Calculated properties

half-Heusler CoTiSb by r2SCAN meta-GGA (remark: signs depend on the cell's orientation) => electronic contribution to the electro-optic coefficient r41 -0.28 pm/V
BiTeO4 (space group #5) by r2SCAN meta-GGA (remark: signs depend on the cell's orientation) => electronic contribution to the electro-optic coefficient r61 -0.30 pm/V, electronic contribution to the electro-optic coefficient r22 -0.22 pm/V, electronic contribution to the electro-optic coefficient r32 -0.15 pm/V, electronic contribution to the electro-optic coefficient r12 -0.27 pm/V, electronic contribution to the electro-optic coefficient r41 0.16 pm/V, electronic contribution to the electro-optic coefficient r43 -0.15 pm/V
SrGeS2 (space group #6) by r2SCAN meta-GGA (remark: signs depend on the cell's orientation) => electronic contribution to the electro-optic coefficient r62 12.5 pm/V, electronic contribution to the electro-optic coefficient r11 4.19 pm/V, electronic contribution to the electro-optic coefficient r42 3.09 pm/V, electronic contribution to the electro-optic coefficient r21 8.87 pm/V, electronic contribution to the electro-optic coefficient r31 -1.26 pm/V, electronic contribution to the electro-optic coefficient r51 1.37 pm/V
huntite-type ErAl3B4O12 by r2SCAN meta-GGA (remark: signs depend on the cell's orientation) => electronic contribution to the electro-optic coefficient r11 -0.70 pm/V, electronic contribution to the electro-optic coefficient r41 0.00 pm/V
Na3Y(CO3)3 (space group Ama2) by r2SCAN meta-GGA (remark: signs depend on the cell's orientation) => electronic contribution to the electro-optic coefficient r33 -0.87 pm/V, electronic contribution to the electro-optic coefficient r13 0.60 pm/V, electronic contribution to the electro-optic coefficient r51 0.64 pm/V, electronic contribution to the electro-optic coefficient r42 0.17 pm/V, electronic contribution to the electro-optic coefficient r23 0.16 pm/V
MgAg2SiSe3S (space group #8) by r2SCAN meta-GGA (remark: signs depend on the cell's orientation) => electronic contribution to the electro-optic coefficient r51 0.70 pm/V, electronic contribution to the electro-optic coefficient r42 -0.84 pm/V, electronic contribution to the electro-optic coefficient r13 0.79 pm/V, electronic contribution to the electro-optic coefficient r23 -0.93 pm/V, electronic contribution to the electro-optic coefficient r11 -0.33 pm/V, electronic contribution to the electro-optic coefficient r62 0.16 pm/V
21H-SiC by r2SCAN meta-GGA (remark: signs depend on the cell's orientation) => electronic contribution to the electro-optic coefficient r33 -0.96 pm/V, electronic contribution to the electro-optic coefficient r13 0.53 pm/V, electronic contribution to the electro-optic coefficient r51 0.52 pm/V, electronic contribution to the electro-optic coefficient r22 -0.11 pm/V
ordered Mg0.25Cd0.75S (space group #215) by r2SCAN and r2SCAN+rVV10 (remark: signs depend on the cell's orientation) => electronic contribution to the electro-optic coefficient r41 -1.53 pm/V
Ga4CdP4S (space group #160) by r2SCAN meta-GGA (remark: signs depend on the cell's orientation) => electronic contribution to the electro-optic coefficient r33 -2.79 pm/V, electronic contribution to the electro-optic coefficient r22 1.75 pm/V, electronic contribution to the electro-optic coefficient r51 1.24 pm/V, electronic contribution to the electro-optic coefficient r13 1.23 pm/V
Al2SiTe (space group #122) by r2SCAN and r2SCAN+rVV10 (remark: signs depend on the cell's orientation) => electronic contribution to the electro-optic coefficient r63 2.55 pm/V, electronic contribution to the electro-optic coefficient r41 2.58 pm/V
half-Heusler TiPtSn (space group F-43m) by r2SCAN meta-GGA (remark: signs depend on the cell's orientation) => electronic contribution to the electro-optic coefficient r41 -0.56 pm/V
GaNbO4 (space group Pnc2) by r2SCAN meta-GGA (remark: signs depend on the cell's orientation) => electronic contribution to the electro-optic coefficient r33 0.64 pm/V, electronic contribution to the electro-optic coefficient r42 0.03 pm/V, electronic contribution to the electro-optic coefficient r51 0.10 pm/V, electronic contribution to the electro-optic coefficient r23 0.03 pm/V, electronic contribution to the electro-optic coefficient r13 0.09 pm/V
SrSiTeO6 (space group #149) by r2SCAN meta-GGA (remark: signs depend on the cell's orientation) => electronic contribution to the electro-optic coefficient r22 1.09 pm/V, electronic contribution to the electro-optic coefficient r41 0.00 pm/V
ZnGa2Te3S (space group P1) by r2SCAN and r2SCAN+rVV10 (remark: signs depend on the cell's orientation) => electronic contribution to the electro-optic coefficient r41 4.18 pm/V, electronic contribution to the electro-optic coefficient r63 4.24 pm/V, electronic contribution to the electro-optic coefficient r52 4.13 pm/V, electronic contribution to the electro-optic coefficient r23 0.73 pm/V, electronic contribution to the electro-optic coefficient r11 0.67 pm/V, electronic contribution to the electro-optic coefficient r51 -0.39 pm/V
ordered Cd0.5Zn0.5Se (space group #160) by r2SCAN and r2SCAN+rVV10 (remark: signs depend on the cell's orientation) => electronic contribution to the electro-optic coefficient r33 -3.87 pm/V, electronic contribution to the electro-optic coefficient r22 1.84 pm/V, electronic contribution to the electro-optic coefficient r51 1.10 pm/V, electronic contribution to the electro-optic coefficient r13 1.12 pm/V
CsCaCO3F (space group #189) by r2SCAN meta-GGA (remark: signs depend on the cell's orientation) => electronic contribution to the electro-optic coefficient r11 -0.80 pm/V